Computed values

With DD-PBE0 on HSE06 geometries, we obtain for Si on Hf's site next to Zr on Hf's site in monoclinic HfO2 (space group P21/c) (charge +1, spin 1/2, about C1 symmetry, nucleus: Si with 5 O at 1.70 to 1.89 Å, part of the defect, 2.76 Å from the atom with the most spin) a Voronoi spin population of the atom of -0.007 electrons.